r2SCAN gives VMoRh3 (C2/c) a quadrupole coupling size (Mo) of 0.644 MHz and a highest NQR line (Mo) of 0.192 MHz.
r2SCAN gives Y2ScN3 (P-3m1) a gap slope with pressure of -10.0 meV/GPa, a calculated gap slope with log volume of 1.80 eV, a calculated least direct gap slope with log volume of 2.34 eV and a hydrostatic bulk modulus of 181 GPa.
HSE06 gives MnS2 (Pmn21) a calculated least direct gap of 1.13 eV.
r2SCAN predicts that Cu2BS3 (Cc) has a unscreened plasma energy of free electrons of 2.25 eV, a least unscreened plasma energy over polarisations of 1.88 eV, a sunlight absorbed by an opaque piece of 68 %, a daylight through a 10 nm film of 87 %, a width of hyperbolic range of 0.00 eV and a mean interband ε2 from 800 to 2500 nm of 10.